DFT results

We ran PBEsol on HSE06 geometries on the Co_i defect in monoclinic HfO2 (charge 0, spin 1/2, about C1 symmetry, nucleus: Hf with 7 O at 2.04 to 2.25 Å, 4.88 Å from the atom with the most spin) and found that its ∫(ρ↑ − ρ↓) dV over the atom's Voronoi cell is -0.003 electrons. When the V_O defect in alpha-quartz SiO2 (P3221) (in its lowest form at each charge) is calculated with HSE06 (remark: not checked against measurements), the change in defect formation energy at -1.5% volumetric strain under hydrostatic deformation, charge state +2, Fermi level at the VBM is -10 meV, the change in defect formation energy at +1.5% volumetric strain under hydrostatic deformation, charge state +2, Fermi level at the VBM is 13 meV, the ΔE_form (-2% biaxial strain, (001) plane, q = +2, EF at VBM) is -55 meV, the ΔE_form (+2% biaxial strain, (001) plane, q = +2, EF at VBM) is 53 meV, the ΔE_form (-1% strain, uniaxial stress ∥ [100], q = +2, EF at VBM, most stable orientation) is -30 meV and the ΔE_form (+1% strain, uniaxial stress ∥ [100], q = +2, EF at VBM, most stable orientation) is 13 meV. When a H_i-O_i pair in 4H-SiC (P63mc) (4H polytype, charge -1, Cs symmetry, local vibrational mode: the 3rd highest of 4) is calculated with r²SCAN (remark: the structure may be metastable in r2SCAN), the fractional contribution of the defect's hydrogen atom to the kinetic energy of the mode is 0.94 and the inclination to the c axis of the motion of the hydrogen atom in the defect is 16 degrees. When the first transition state in the aqueous cleavage of the P-O bond of [PH(O)2-OPH(O)2]²⁻ by water (3 further explicit waters, in pure water, associative path; at this point: P-O forms and 2 H transfers) is calculated with B3LYP-D4/C-PCM (remark: continuum solvation is poor at so high a charge), the P-O bond distance (bond to the leaving group) is 1.686 Å, the absolute value of the imaginary frequency is 200 cm^-1, the internuclear distance of the nascent P–O bond is 2.193 Å and the angle between the incoming and leaving groups at the reaction center is 166 degrees.